Task: estimate the r2SCAN+rVV10 result for 1,2-ethanedithiol adsorbed on bare Cu(111) (0.88 nm² cell).
Answer: shortest adsorbate–surface S–Cu distance (S of the adsorbate, Cu of the surface) 2.34 Å and net molecular charge in the adsorbed state (Bader partitioning) 0.10 e